crystal  symmetry  case  method  remark  result
RuCoSi4  P4/mmm  -  PBEsol  -  density of states within about 0.2 eV of the Fermi level 0.417 states/eV per atom
hexagonal LaPd₅  P6/mmm, No. 191  (0001)-plane biaxial strain: +3%, cell clamped out of plane  r2SCAN  -  density of states within about 0.2 eV of the Fermi level 0.849 states/eV per atom; energy relative to the unstrained cell 29.39 meV/atom; mean in-plane stress, positive in tension 7.747 GPa
diamond-cubic Ge  Fd-3m  -  AM05  -  density of states within about 0.2 eV of the Fermi level 0.015 states/eV per atom
WSnTe4  P3m1  -  LDA  -  density of states within about 0.2 eV of the Fermi level 0.583 states/eV per atom
hexagonal Zn₆GaSb  P6̄m2, No. 187  -  PBE  -  density of states within about 0.2 eV of the Fermi level 0.374 states/eV per atom
Ti5Al2C3  R-3m  +2% uniaxial strain along [1-100], other dimensions held  PBE  -  density of states within about 0.2 eV of the Fermi level 0.308 states/eV per atom
monoclinic NbTi₅C₂N₂  C2, No. 5  ε_biax = +2% in the (001) plane  SCAN  -  density of states within about 0.2 eV of the Fermi level 0.599 states/eV per atom
rutile-type tungsten dioxide  -  -  revPBE  -  density of states within about 0.2 eV of the Fermi level 0.248 states/eV per atom
trigonal Ta₂W₂MoN₅  P3m1, No. 156  -  PBE  doubtful: the k-mesh, or the interpolation on it, may be too coarse  density of states within about 0.2 eV of the Fermi level 0.395 states/eV per atom
tetragonal LaMnGa₂  P4/mmm, No. 123  ε_biax = +1.2% in the (001) plane  r2SCAN  -  density of states within about 0.2 eV of the Fermi level 0.477 states/eV per atom; mean Fermi velocity 4.330 10⁵ m/s; spin polarisation near the Fermi level -19.45 %; largest spin moment on one atom 3.754 μB
cubic CuSe (copper monoselenide)  F4̄3m, No. 216  -  PBEsol+D3(BJ)  -  density of states within about 0.2 eV of the Fermi level 0.780 states/eV per atom; mean Fermi velocity 5.452 10⁵ m/s
Mn2PAs  Pmc21  +1.5% biaxial strain in the (001) plane  LAK  -  density of states within about 0.2 eV of the Fermi level 0.623 states/eV per atom; spin polarisation near the Fermi level -25.57 %; largest spin moment on one atom 2.806 μB